Simulation summary

non-crystalline InGaZnO4 formed by cooling at 270 kelvin per picosecond, O atom (bonded to 1 In and 2 Ga; 3.10 Å from the defect) at an O vacancy (charge 0; the missing O was bonded to 2 Ga and 1 Zn; nearest metals Zn at 1.6 Å, Ga at 1.8 Å, Ga at 1.8 Å, Zn at 3.2 Å and In at 3.4 Å) by LAK on r²SCAN geometries (remark: such values missed their lab check; a learned potential made the glass) => ¹⁷O quadrupole coupling constant (C_Q) 5.40 MHz